DFT-r2SCAN run on Pd segregated at the Σ5 (310)[001] symmetric tilt grain boundary in bcc Mo, substituting on the most compressed Mo site, one solute atom per 0.78 nm² (remark: this method missed its lab check) finished: segregation energy relative to a substitutional site in bulk Mo (negative = favorable segregation) = -0.02 eV
RPBE on r2SCAN geometries run on TaN (P-62m), Rh migration by the vacancy mechanism, on Ta's site, paired with a vacancy of Ta (remark: not checked against measurements; activation energies built on it missed their lab check) finished: Em along [001] = 3.16 eV, upper bound on the migration barrier within the (001) plane = 4.11 eV, Em (3D), upper bound = 4.28 eV, maximum saddle-point energy of the dopant-moving jumps, with the lowest dopant–vacancy pair as zero = 1.10 eV
harmonic transition-state theory on r2SCAN+rVV10//rev-vdW-DF2 run on reaction IrF6* → IrF5* + F* on Si-terminated IrSi(011) (axes b < a < c) precovered with 3.8 N(CH3)2 per nm², 1.57 nm² cell (remark: the same calculation in rev-vdW-DF2 missed its lab check on clean surfaces' barriers; the layer rearranges into a higher form than its reference, and a lower one may exist; any barrier to entering the layer is left out; may be too fast, as any rise to the separated fragments isn't counted) finished: base-10 logarithm of the reaction probability per incident gas molecule at 300 °C, if not blocked by the layer = 0.0
HSE06 on r2SCAN geometries (VASP) run on hexagonal cadmium selenide (P6_3mc, No. 186), Na on Cd's site at the I2 stacking fault on (0001), charge -1, relative to its site in the bulk on the polar fault's lower-energy side (remark: not checked against measurements; uncertain by about 0.01 eV from the potential step across the fault) finished: E_site at d = 0.4 Å from the fault center (cation-face side, cubic layer) = 0.033 eV, site energy at 3.1 Å from the fault center toward the anion face (cubic stacking) = 0.059 eV, E_site at d = 4.0 Å from the fault center (cation-face side, hexagonal layer) = 0.008 eV
DD-PBE0 on HSE06 geometries run on monoclinic zirconia, (N(O) + N(O)) complex, charge -1, spin 1/2, on the O site with 4 Zr at a mean 2.21 Å and the O site with 4 Zr at a mean 2.21 Å, about Ci symmetry, nucleus: Zr with 6 O at 2.05 to 2.30 Å and 1 N at 2.18 Å, 2.18 Å from the atom with the most spin, mean of 2 alike (remark: this charge is never the stable one; the isotropic part is numerically unsure by about 3 MHz; the isotropic part lacks core polarization) finished: ⁹¹Zr isotropic hyperfine coupling constant = -11.0 MHz
RPBE//rev-vdW-DF2 run on AlI on Al/Rh-terminated RhAl(110) in the presence of preadsorbed chlorine (6.9 × 10¹⁴ atoms/cm²), 1.01 nm² cell (remark: the same calculation in rev-vdW-DF2 missed its lab check on clean surfaces; an adsorbed state may be short-lived) finished: E_ads (negative if bound) = -2.71 eV, weakening of adsorption relative to the clean surface (positive if weaker) = -0.01 eV
HSE06 ΔSCF on r2SCAN+rVV10 geometries run on hydroxylated monoclinic HfO2(-111) surface (2.3 terminal OH/nm², 2.3 bridging OH/nm²), O atom (in C11H19O2; bonded to C, and to Hf of the surface; accepting an H bond from O; one of 2 alike) of reacted 2,2,6,6-tetramethyl-3,5-heptanedione (enol) (split into C11H19O2 (on Hf) and H (on O)), coverage 0.57 per nm² (remark: not checked against measurements; other products may be lower) finished: core-level O 1s binding-energy shift (relative to O bonded to C in gaseous Hthd) = -0.35 eV
r2SCAN+rVV10 run on GeS2 in the amorphous state, reaction S-S + HBr → S-Br + H-S of one molecule with one S-S bond, at one 2.06 Å bond picked as typical, with the attacked S bonded to 1 S and 1 Ge, and the leaving S to 1 S and 1 Ge at an angle of 94° to the bond, before the molecule comes (remark: a learned potential made the glass) finished: q_Bader(attacked S) = -0.33 e, Bader charge on the leaving S atom = -0.32 e
transition-state theory with Eckart tunneling on ωB97M-V//ωB97X-D3(BJ) run on gas-phase reaction Ti(N(CH3)2)4 + SiH3NHSiH3 → Ti(N(SiH3)2)(N(CH3)2)3 + HN(CH3)2, second reactant: a molecular model of an imide bridge; surface modeled: silicon nitride (remark: not checked against measurements; one step's saddle wasn't found in DFT) finished: log10 of the per-collision reaction probability at 100 °C in the high-pressure limit = -12.2, log10 of the per-collision reaction probability at 200 °C in the high-pressure limit = -11.1, log10 of the per-collision reaction probability at 300 °C in the high-pressure limit = -10.3, log10 of the per-collision reaction probability at 400 °C in the high-pressure limit = -9.7
r2SCAN on r2SCAN+rVV10 geometries run on amorphous sp²-bonded BN, reaction B-N + H2S → B-SH + H-N of one molecule with one B-N bond, at one 1.48 Å bond picked for a low transition state and for a low product, with the attacked B bonded to 3 N, and the leaving N to 3 B at angles of 102° and 143° to the bond (remark: the same calculation in r2SCAN+rVV10 missed its lab check on reaction energies; the glass is a bond-switching model; other bonds change too) finished: overall reaction energy from the free gas molecule and guest-free glass to the product (negative if downhill) = -1.64 eV
PBEsol on HSE06 geometries run on HZO (Pc, No. 7), (F(O) + Ti(Hf)) complex, polar orthorhombic phase, Hf and Zr in alternate (001) planes, charge +2, spin 1/2, on the O site with 1 Hf and 2 Zr at a mean 2.11 Å, about C1 symmetry, nucleus: F with 2 Zr at 2.11 to 2.24 Å and 1 Ti at 2.44 Å, part of the defect, 2.75 Å from the atom with the most spin (remark: in a test radical the isotropic part was over 25% off the all-electron value) finished: isotropic ¹⁹F hyperfine coupling constant = -6.29 MHz, axial component b of the fluorine-19 hyperfine interaction (A∥ = a_iso + 2b) = 1.85 MHz
r2SCAN + T-matrix and Boltzmann transport run on germanium, P(i) center, charge -1, no free-carrier scattering, 1e20 defects/cm³, 300 K, relaxation-time approximation (remark: this method missed its lab check on dopants that give free carriers; rough, as its electronic state depends on the k-points; rough, as an atom is too loosely held to be harmonic; sensitive to a small gap between the defect's levels) finished: phonon frequency at 50% thermal conductivity accumulation = 0.97 THz, phonon mean free path Λ corresponding to a normalized cumulative thermal conductivity of 50% = 870 nm
ωB97M-V/SMD//B3LYP-D4 run on first intermediate in the aqueous cleavage of the Si-O bond of SiF3-OSi(CH3)3 (a cluster model of a silylated oxide or low-k film) by water, 3 further explicit waters, in pure water, associative path; at this point: adduct finished: Wiberg bond index (WBI) for the Si-O bond to the departing group = 0.71
optB88-vdW//rev-vdW-DF2 run on SiH(CH3)3 adsorbate on Ru(0001) precovered with acetylacetonate (acac) at an areal density of 2.5 nm⁻², 1.59 nm² cell, acac: acetylacetonate (remark: the same calculation in rev-vdW-DF2 missed its lab check on clean surfaces; it may split as it lands; the clean surface's cell may differ in width) finished: weakening of adsorption relative to the clean surface (positive if weaker) = -0.15 eV
r2SCAN with a full core hole run on amorphous In-Ga-Zn-O (In:Ga:Zn = 2:1:1), O atom (neighbours Zn at 2.06 Å (which has 4 O), In at 2.16 Å (5 O), In at 2.20 Å (6 O), In at 2.22 Å (6 O)), defect-free, quenched sample 7, 1 eV broadening, energy scale calibrated to ZnO's measured peak (remark: not checked against measurements; a learned potential made the glass) finished: absolute height of the 1st of 3 peaks in the oxygen K-edge absorption spectrum = 0.88 Mb, X-ray absorption cross-section σ at the 2nd of 3 O K-edge peaks = 0.92 Mb, O K-edge XAS peak height (absolute cross section, 3rd of 3 peaks) = 0.66 Mb
r2SCAN+rVV10//rev-vdW-DF2 run on reaction Rh(cod)(Cp)* + O* → Rh(cyclo[CH2CH2CHCHCH2CHCHCH])(Cp)* + OH* on Rh(211) precovered with 7.9 O per nm², 1.78 nm² cell, cod: 1,5-cyclooctadiene (remark: the same calculation in rev-vdW-DF2 missed its lab check on clean surfaces' barriers; the surface itself rearranges; the layer rearranges into a higher form than its reference, and a lower one may exist; an adsorbate's ring lies on the surface, and has nearly left its metal; the barrier may be too high, as the path starts above the reactants' lowest state; the slab's lower magnetic state isn't used) finished: energy barrier measured from the isolated adsorbed reactants = 1.65 eV